cubic TiMnRhSi (space group No. 216), evaluated at temperature T = 600 K by r2SCAN → frequency ω at which the normalized cumulative κ_L of 100 nm grains reaches 50% 150 cm^-1, frequency ω at which the normalized cumulative κ_L of 100 nm grains reaches 90% 286 cm^-1
monoclinic CaPO₃ (space group No. 14), evaluated at temperature T = 600 K by r2SCAN → phonon frequency below which 50% of the heat is carried 56 cm^-1, phonon frequency below which 90% of the heat is carried 161 cm^-1